Sn-O bond breaking by HF(aq) in SnO₂ modeled as a Sn(OH)₂F-OSn(OH)₃ cluster, 1 M etchant, 3 more waters treated explicitly, bond from the metal to the incoming group forms first; PBE0-D3(BJ)/SMD//B3LYP-D4 (remark: this method missed its lab check; the change with temperature is unreliable; rough, as its top isn't a saddle; the metal has fewer neighbors than in many solids, so may react far more easily than its film; the metal may hold too few waters; ωB97M-V's barriers on metals are below measured ones; forms with a further bridge, which can be much lower, were left out); log10 of the reaction rate per bond in 1/s from the Eyring equation at 80 °C with 1 M etchant 5.0
Si–H bond cleavage in Si(OH)₂F-H by HF₂⁻ in aqueous solution, associative pathway, 3 additional explicit waters, etchant concentration 1 mol/L; r²SCAN-D4/SMD//B3LYP-D4 (remark: this method missed its lab check; the change with temperature is unreliable); log10 of the reaction rate per bond in 1/s from the Eyring equation at 80 °C with 1 M etchant 6.5
Si–Si cleavage step in silicon wet etching by aqueous HF₂⁻ with NH₄⁺ (cluster model SiH₂(SiH₃)-SiH₃), microsolvated by 3 additional H2O, c(preassociated etchant) = 1 mol/L, associative path; PBE0-D3(BJ)/SMD//B3LYP-D4 (remark: this method missed its lab check; the change with temperature is unreliable); log10 of the pseudo-first-order Eyring rate constant per bond in s⁻¹ at 80 °C and 1 mol/L preassociated etchant -3.9
aqueous reaction Al(OH)₂(H₂O)-OSi(OH)₃ + F⁻ (Al–O cleavage, Al silicate cluster model), 1 M etchant, 3 more waters treated explicitly, bond from the metal to the incoming group forms first; DLPNO-CCSD(T)/CBS//B3LYP-D4 plus ωB97M-V/SMD solvation (remark: this method missed its lab check; the change with temperature is unreliable; the metal has fewer neighbors than in many solids, so may react far more easily than its film; the metal may hold too few waters; ωB97M-V's barriers on metals are below measured ones; forms with a further bridge, which can be much lower, were left out); log10 of the reaction rate per bond in 1/s from the Eyring equation at 80 °C with 1 M etchant 1.1